Computed values

Task: estimate the r2SCAN on a learned potential's geometries result for one additional C atom incorporated in an amorphous Ir$_{45}$Ta$_{55}$ matrix (mean over cells) (remark: a learned potential made the glass).
Answer: ⟨a⟩ along the easiest percolating path 1.4 angstrom